Simulation summary

1. F-terminated α-Al₂O₃(0001) (10.2 F/nm²), ligand transfer F* + HCOOH → HCOO* + HF, which hands HCOO to a top Al atom (originally bonded to 2 O and 2 F), surface unit cell of 1.37 nm²: r2SCAN+rVV10 (remark: the starting site has a lower form) equilibrium length of the newly formed O-Al bond in the optimized product structure 1.86 Å